Q: What does PET-OMat-S (machine-learned potential) give for SnSi2C3 in I-4m2?
A: The elastic constant C44 is 162.2 GPa.

Task: estimate the EAM (force field) result for Co₈MoTaTi₂ in P3m1.
Answer: elastic constant C44 46.95 GPa